[revTPSS] Hf2ZrTiSi8 [C222], neutral Zr-on-Hf antisite, 24-atom cell, from the pure elements (remark: doubtful: it includes the strain energy of another functional's geometry): formation energy = -0.12 eV
[HSE06] MoHfGe [P31m], neutral hafnium antisite on the molybdenum site, supercell size: 27 atoms, reference: pure elements (remark: doubtful: it includes the strain energy of another functional's geometry): formation energy = -0.28 eV
[PBEsol] RbNa4I5 [C2/m], neutral Na interstitial, 30-atom cell, from the pure elements: formation energy = 1.79 eV
[LDA] beta-KP2BiSe6, neutral selenium antisite on the bismuth site, supercell size: 40 atoms, reference: pure elements (remark: doubtful: it includes the strain energy of another functional's geometry): formation energy = 2.09 eV
[PET-OMat-S (machine-learned potential)] Cu2Pt3Co [Pmm2], neutral cobalt antisite on the platinum site (next to 4 Co, 1 Cu and 7 Pt), supercell size: 36 atoms, reference: pure elements: formation energy = 0.15 eV
[PBEsol] Sr2ZnAsBi [P21/m], neutral Zn-on-Bi antisite, 30-atom cell, from the pure elements (remark: doubtful: it relaxed to a cell whose proportions differ from the given one's by over 8%): formation energy = 2.18 eV
[rVV10] W2NbTaS8 [P3m1], neutral tungsten vacancy (site 1 of 2), supercell size: 36 atoms, reference: pure elements: formation energy = 4.83 eV
[PET-OMAD-S (machine-learned potential)] Sn2Ge5Se3Te4 [P1], neutral Sn vacancy (next to 2 Se and 4 Te), 28-atom cell, from the pure elements: formation energy = 0.73 eV
[HSE06] AlY2MgN [P4/mmm], neutral yttrium antisite on the aluminum site, supercell size: 30 atoms, reference: pure elements (remark: doubtful: it includes the strain energy of another functional's geometry): formation energy = 4.46 eV
[MACE-MPA-0 (machine-learned potential)] Nb3Ti4 [P21/m], neutral niobium vacancy (site 1 of 3), supercell of 28 atoms, under niobium-rich conditions: formation energy = 1.91 eV
[PBEsol] Y4Mg5Ca [P4/mmm], neutral yttrium antisite on the magnesium site (site 1 of 3), supercell size: 40 atoms, reference: pure elements: formation energy = 0.85 eV
[HSE06] Mo2VNb [Fm-3m], neutral molybdenum antisite on the niobium site, supercell size: 32 atoms, reference: pure elements (remark: doubtful: it includes the strain energy of another functional's geometry): formation energy = -0.08 eV
[r2SCAN] CoAl11 [P-3m1], neutral Al vacancy (site 4 of 6), 48-atom cell, Co-rich (remark: doubtful): formation energy = 0.62 eV
[r2SCAN] NiRh2MgN [P4/mmm], neutral nitrogen vacancy, supercell size: 30 atoms, reference: pure elements: formation energy = -0.12 eV
[r2SCAN] SnGe4Si9 [R3m], neutral Si vacancy (site 3 of 9), 42-atom cell, from the pure elements (remark: doubtful: a label or description may not fit the structure that was computed): formation energy = 3.83 eV
[optB88-vdW] Mo4WN5 [P-6m2], neutral molybdenum vacancy (site 1 of 2), supercell size: 40 atoms, reference: pure elements (remark: doubtful: it includes the strain energy of another functional's geometry): formation energy = -0.24 eV